At the r2SCAN + T-matrix and Boltzmann transport level, Mg incorporated on the C sublattice in zinc-blende silicon carbide (q = +4, Mg relaxed into a vacancy–Mg_i-like complex, phonon–electron scattering omitted, n_def = 1 × 10^20 cm^-3) (remark: this method missed its lab check on dopants that give free carriers; the defect's scattering is probably a little low; may not be converged in the phonon mesh) shows a lattice thermal conductivity at 300 K (free paths limited by boundaries to 20 nm) of 26.0 W/(m K), a lattice thermal conductivity at 300 K (free paths limited by boundaries to 100 nm) of 50.5 W/(m K) and a lattice thermal conductivity at 300 K (free paths limited by boundaries to 1000 nm) of 78.0 W/(m K).